DFT results

Crystal	Symmetry	Case	Theory	Result
ScCu5O4	Pbcn	-	DFT-r2SCAN	magnetic moment per atom 0.00 μB per atom
SnTiFeO6	P42nm	-	r2SCAN+U+rVV10	ρ_calc 5.41 g/cm3; energy above the convex hull of competing phases 125 meV per atom
Re2Mo4TiSe8	P-1	double counting: fixed, bands: r2scan, kelvin: 600	r2SCAN+DMFT at 600 K with a fixed double counting	smaller of the magnetic-ion shares of the valence and conduction band edge states in DMFT, taken as 0 when no gap exists or a wide band sets it 30 %
Ag2BiSnO6	C2	-	DFT-r2SCAN	maximum local moment m_max 0.30 μ_B; magnetic polarization J 0.00 T; FM stabilisation energy against the most favourable competing order -26 meV per magnetic atom
NiNb3Si2	Pmm2	-	DFT-r2SCAN	average volume per atom 15.0 Å³/atom
Co3NdLa	Cmc21	-	DFT-r2SCAN	shear modulus G 19 GPa; Young's modulus 53 GPa
BeCdO2	P21/c	-	DFT-r2SCAN	average volume per atom 10.1 Å³/atom
Ti2MgO4	Fd-3m	non-spin-polarized	DFT-r2SCAN	formation enthalpy -3.08 eV per atom